optB88-vdW//rev-vdW-DF2 run on CH3NC* on Rh(111) (remark: the same calculation in rev-vdW-DF2 missed its lab check) finished: formation energy referenced to gas-phase CH4, NH3 and H2 = 2.09 eV
HSE06 (relaxed in HSE06) run on interstitial H2 in a-InGaZnO with In:Ga:Zn = 2:1:3, mean of sites neighboring voids, εF at the CBM, chemical potential set by H2 gas (remark: a learned potential made the glass; not checked against measurements) finished: formation energy E_f of the intact H2 molecule with charge 0 = 0.34 eV
optB88-vdW//rev-vdW-DF2 run on Ti(N(CH3)2)Cp adsorbed on Si-terminated C54-TiSi2(111) (remark: the same calculation in rev-vdW-DF2 missed its lab check) finished: formation energy relative to Ti(s), CH4(g), NH3(g) and H2(g) = 4.39 eV
optB88-vdW//rev-vdW-DF2 run on CHCO* on Cu(111) (remark: the same calculation in rev-vdW-DF2 missed its lab check) finished: formation energy referenced to gas-phase CH4, H2O and H2 = 3.49 eV
RPBE//rev-vdW-DF2 run on cyclo-CH(O)CH2CH2CHCHCH2CH2CH adsorbed on Ru(0001) (remark: the same calculation in rev-vdW-DF2 missed its lab check) finished: formation energy referenced to gas-phase H2O, CH4 and H2 = 9.89 eV
RPBE//rev-vdW-DF2 run on C2 adsorbed on Mo(110) precovered with 10.7 O per nm², 1.12 nm² cell (remark: the same calculation in rev-vdW-DF2 missed its lab check on clean surfaces; the layer rearranges into a higher form than its reference, and a lower one may exist; the layer has a lower arrangement that the search missed) finished: formation energy relative to CH4(g) and H2(g) = 4.41 eV, shift in adsorption energy vs. the clean surface (positive if weaker) = 2.21 eV
HISS run on N_O defect in amorphous InGaZnO4, site bonds in the undoped host: Ga–O 1.86 Å, Zn–O 1.97 Å, In–O 2.21 Å, EF = E_VBM + Eg, atomic references ½N2 and ½O2 (remark: a learned potential made the glass; not checked against measurements, and a related check on crystals missed; one site in one model) finished: E^f (q = +1) = 5.75 eV, E^f (q = -1) = 3.73 eV
DFT-HSE06 run on O-vacancy defect near the interface between Si4O5N2 and Si(001), d = 4.7 Å into a-Si4O5N2 from interface 1, 2 Si nearest neighbors, EF − EV(Si) = 0, O2-molecule chemical potential (remark: one site in one model; not checked against measurements) finished: defect formation energy E_f for q = 0 = 6.29 eV
r2SCAN+rVV10//rev-vdW-DF2 run on Ni(EtCp) adsorbed on Ni/Si-terminated NiSi(010) (axes b < a < c) (remark: the same calculation in rev-vdW-DF2 missed its lab check) finished: energy of formation from Ni(s), CH4(g) and H2(g) = 5.62 eV
RPBE//rev-vdW-DF2 run on SiHN(CH3)2 adsorbed on Si-terminated ZrSi2(021) (axes c < a < b) (remark: the same calculation in rev-vdW-DF2 missed its lab check) finished: formation energy referenced to gas-phase CH4, NH3, SiH4 and H2 = 1.67 eV
r2SCAN+rVV10//rev-vdW-DF2 run on CH3N(CH)CH2 adsorbed on Al/Ir-terminated IrAl(110) (remark: the same calculation in rev-vdW-DF2 missed its lab check) finished: formation energy referenced to gas-phase CH4, NH3 and H2 = 2.65 eV
DFT-HSE06 run on one added water molecule (whole or as two hydroxyls) in amorphous In-Zn oxide (In:Zn = 1:5), at a site beside a void where it rests at charge 0 as two hydroxyls, with O bonded to Zn at 1.94 Å, Zn at 1.98 Å, Zn at 2.30 Å, and O bonded to Zn at 1.97 Å, Zn at 2.16 Å, Zn at 2.22 Å, Fermi level at the conduction band minimum, against water vapour (remark: a learned potential made the glass; not checked against measurements, and a related check on crystals missed; without dispersion; one site in one model) finished: E^f (q = 0) = -0.65 eV
DFT-r2SCAN run on one N atom replacing one O atom in amorphous In-Ga-Zn oxide (In:Ga:Zn atomic ratio 5:1:6), O site with bond lengths of 2.02, 2.03 Å (O–Zn) and 2.17, 2.19 Å (O–In) before defect formation, εF at the CBM, μ = ½E(N2) and ½E(O2) (remark: a learned potential made the glass; not checked against measurements, and a related check on crystals missed; a single hole may be bound too weakly; one site in one model) finished: E^f (q = 0) = 4.54 eV
DFT-r2SCAN run on interstitial C near the interface of SiO2 on 4H-SiC(1-100), 0.2 Å into the 4H-SiC from interface 1, bonded to 1 C + 1 O at charge +2, bonded to 1 C + 1 O + 1 Si at charge -4, Fermi level at the VBM of 4H-SiC, against graphite (remark: one site in one model; includes a wider rearrangement of the stack; its depth differs with its charge; not checked against measurements) finished: defect formation energy E_f for q = +2 = 0.50 eV, defect formation energy E_f for q = -1 = 3.21 eV, defect formation energy E_f for q = -2 = 6.21 eV
RPBE//rev-vdW-DF2 run on CHCHCHCHC* on Ni(111) (remark: the same calculation in rev-vdW-DF2 missed its lab check) finished: formation energy relative to CH4(g) and H2(g) = 7.05 eV
HISS run on Ge vacancy near the interface of SiO2 on relaxed Si0.75Ge0.25(001), 7.9 Å into the Si0.75Ge0.25 from interface 1, at a site bonded to 1 Ge + 3 Si, Fermi level at the VBM of Si0.75Ge0.25, against Ge (remark: one site in one model; not checked against measurements) finished: defect formation energy E_f for q = +2 = 4.42 eV, defect formation energy E_f for q = +1 = 4.20 eV, defect formation energy E_f for q = 0 = 4.56 eV, defect formation energy E_f for q = -1 = 5.09 eV, defect formation energy E_f for q = -3 = 7.90 eV
r2SCAN+rVV10//rev-vdW-DF2 run on Mo(NH2) on β-Mo2N(001) with both Mo and N atoms in the terminating layer (remark: the same calculation in rev-vdW-DF2 missed its lab check) finished: energy of formation from Mo(s), NH3(g) and H2(g) = 0.50 eV
RPBE//rev-vdW-DF2 run on cyclo[C(CH2CH3)(SiI2)CHCHCHCH] adsorbed on Ru/Si-terminated CsCl-type RuSi(110) (remark: the same calculation in rev-vdW-DF2 missed its lab check) finished: formation energy referenced to gas-phase CH4, SiH4, HI and H2 = 6.33 eV
r2SCAN+rVV10//rev-vdW-DF2 run on atomic Sc adsorbed on Al/Sc-terminated Al3Sc(111) (remark: the same calculation in rev-vdW-DF2 missed its lab check) finished: E_f vs. bulk Sc = 0.40 eV
HSE06 (relaxed in HSE06) run on interstitial fluorine in amorphous indium zinc oxide (In:Zn = 5:1), site of a twofold-coordinated fluoride anion at charge -1, F–In distances of 2.11 and 2.12 Å, Fermi energy at the conduction band edge, with respect to ½F2 (remark: a learned potential made the glass; not checked against measurements; one site in one model) finished: E^f (q = -1) = -2.93 eV
optB88-vdW//rev-vdW-DF2 run on Co(CO)2 adsorbed on Si-terminated CoSi2(111) (remark: the same calculation in rev-vdW-DF2 missed its lab check) finished: formation energy relative to Co(s), CH4(g), H2O(g) and H2(g) = 2.06 eV
HISS run on an interstitial N2 molecule in amorphous In-Ga-Zn oxide (In:Ga:Zn = 1:1:4), at a site beside a void where it rests at charge 0 as an N2 molecule, with N bonded to Zn at 2.44 Å, and N bonded to no metal, Fermi level at the conduction band minimum, against N2 gas (remark: a learned potential made the glass; not checked against measurements; without dispersion; one site in one model) finished: E^f (q = 0) = 1.08 eV
RPBE//rev-vdW-DF2 run on atomic H adsorbed on Ir(111) precovered with 1.2 (MeCp) per nm², periodic surface cell of 1.61 square nanometres (remark: the same calculation in rev-vdW-DF2 missed its lab check on clean surfaces) finished: E_form (ref. H2(g)) = -0.27 eV
HISS run on O_i point defect near the interface of a-HfO2 on a-InGaZn4O7, 3.3 Å into the amorphous InGaZn4O7 from interface 1, bonded to 1 O + 2 Zn at charge 0, bonded to 1 Hf + 3 Zn at charge -2, Fermi level at the VBM of amorphous InGaZn4O7, against O2 molecules (remark: one site in one model; includes a wider rearrangement of the stack; the defect moves or rebonds away from this site; not converged with the cell's size; its depth differs with its charge; not checked against measurements) finished: defect formation energy E_f for q = -2 = 4.83 eV